DFT results

When the neutral Sn(i) defect in La2Pd6BSn in #12 (30-atom cell) is calculated with HSE06, the density of states within about 0.4 eV of the Fermi level is 0.379 states/eV per atom. We ran optB88-vdW on Y2TeSe in P4mm and found that its density of states within about 0.4 eV of the Fermi level is 0.529 states/eV per atom. We ran PBEsol on the neutral C(i) defect in CaY3Ag4 in #123 (32-atom cell) and found that its density of states within about 0.4 eV of the Fermi level is 0.672 states/eV per atom. When the neutral Au(Sn) defect (8-fold site) in Ca3Au8Sn3 in #2 (28-atom cell) is calculated with r2SCAN, the density of states within about 0.4 eV of the Fermi level is 0.361 states/eV per atom. When S substituting for O (site 1 of 3) in Sr4Fe4O11 in Cmmm (1 in 22) is calculated with HSEsol (remark: not the ground state), the density of states within about 0.4 eV of the Fermi level is 0.001 states/eV per atom, the net spin moment of the cell is 34 μB and the largest spin moment on one atom is 4.093 μB. When the neutral V(Ti) defect (site 1 of 2) in Ti4GaC2S in #187 (32-atom cell) is calculated with PBEsol, the density of states within about 0.4 eV of the Fermi level is 0.375 states/eV per atom. We ran r2SCAN on a neutral Ni vacancy (site 2 of 5) in VNi14Ge in P4/mmm (32-atom cell) (remark: doubtful) and found that its density of states within about 0.4 eV of the Fermi level is 0.957 states/eV per atom, its spin polarisation near the Fermi level is -60.29 %, its net spin moment of the cell is 12.22 μB and its largest spin moment on one atom is 0.915 μB. We ran HSE06 on a neutral Ga vacancy in PtAuGa2 in P-3m1 (36-atom cell) and found that its density of states within about 0.4 eV of the Fermi level is 0.284 states/eV per atom. When the neutral V(Ge) defect (next to 3 C) in Ge3Si5C6 in #8 (42-atom cell) is calculated with LDA, the density of states within about 0.4 eV of the Fermi level is 0.172 states/eV per atom. When the neutral Ag(Si) defect (site 2 of 2) in La2AgSi3 in #69 (24-atom cell) is calculated with PBEsol, the density of states within about 0.4 eV of the Fermi level is 0.497 states/eV per atom. When CaAu10Cu2 in P-1 is calculated with PBEsol, the density of states within about 0.4 eV of the Fermi level is 0.282 states/eV per atom. We ran r2SCAN+SOC on the Zr(Ag) defect in L12 Pt3Ag in #221 (1 in 8) and found that its density of states within about 0.4 eV of the Fermi level is 0.835 states/eV per atom. When Pt4In7Fe in #227 (far pair) is calculated with r2SCAN, the density of states within about 0.4 eV of the Fermi level is 0.420 states/eV per atom, the net spin moment of the cell is 6.288 μB and the largest spin moment on one atom is 3.402 μB. We ran r2SCAN+SOC on AuAg12Sn3 in #38 and found that its density of states within about 0.4 eV of the Fermi level is 0.279 states/eV per atom. When Sn substituting for Cu (site 2 of 3) in Sr4Cu3Ga in Pmm2 (1 in 12) is calculated with r2SCAN, the density of states within about 0.4 eV of the Fermi level is 0.624 states/eV per atom. When the Nb(Pt) defect in delafossite PtCoO2 (1 in 7) is calculated with optB88-vdW, the density of states within about 0.4 eV of the Fermi level is 0.448 states/eV per atom. When the neutral V(Cu) defect in Pd4CuSn in #12 (36-atom cell) is calculated with HISS, the density of states within about 0.4 eV of the Fermi level is 0.279 states/eV per atom. When the Cl(Se) defect (3-fold site) in SrMo6Se8 in #148 (1 in 16) is calculated with r2SCAN+SOC, the density of states within about 0.4 eV of the Fermi level is 0.358 states/eV per atom. When Pd3Ge4 in #166 is calculated with HISS, the density of states within about 0.4 eV of the Fermi level is 0.294 states/eV per atom. We ran HSE06 on Rh16Al15Sb in #225 and found that its density of states within about 0.4 eV of the Fermi level is 0.352 states/eV per atom. When WPd12In3 in P4/mmm is calculated with r2SCAN, the density of states within about 0.4 eV of the Fermi level is 0.472 states/eV per atom. We ran BLYP on In2Te3 (indium(III) telluride) in #167 (remark: doubtful) and found that its density of states within about 0.4 eV of the Fermi level is 0.339 states/eV per atom. We ran HISS on a neutral Nb interstitial in AlNbCN in P3m1 (36-atom cell) and found that its density of states within about 0.4 eV of the Fermi level is 0.174 states/eV per atom. When BaCa2ScTi2O9 in #164 is calculated with HSE06, the density of states within about 0.4 eV of the Fermi level is 0.324 states/eV per atom and the highest zone-centre vibration of the computed cell is 792.5 cm⁻¹. We ran HSEsol on the neutral Sn(i) defect in LaSnSe in #139 (30-atom cell) and found that its density of states within about 0.4 eV of the Fermi level is 0.197 states/eV per atom. We ran PBEsol on Mg4La3Sc in P4/mmm and found that its density of states within about 0.4 eV of the Fermi level is 1.050 states/eV per atom. We ran r2SCAN on Co2PdNiTe6 in #146 (remark: doubtful: it relaxed to a cell whose proportions differ from the given one's by over 8%) and found that its density of states within about 0.4 eV of the Fermi level is 0.606 states/eV per atom. We ran HSE06 on the neutral Ga(Au) defect (site 4 of 4) in MgAu8Ga2 in #2 (33-atom cell) and found that its density of states within about 0.4 eV of the Fermi level is 0.219 states/eV per atom. When Li2NiCuO4 in #10 is calculated with HSE06, the density of states within about 0.4 eV of the Fermi level is 0.115 states/eV per atom. When the neutral In(Hf) defect (14-fold site) in Hf6PtIn2 in #189 (27-atom cell) is calculated with HSE06, the density of states within about 0.4 eV of the Fermi level is 0.572 states/eV per atom. We ran r2SCAN+SOC on the In(Zn) defect in MgHfZn2 in #225 (1 in 16) and found that its density of states within about 0.4 eV of the Fermi level is 0.350 states/eV per atom. When HfTiCu in #123 is calculated with r2SCAN+D3(BJ)-ATM, the density of states within about 0.4 eV of the Fermi level is 0.634 states/eV per atom.